Simulation summary

[r²SCAN] WIr in #62: total magnetic moment per atom = 0.00 Bohr magnetons per atom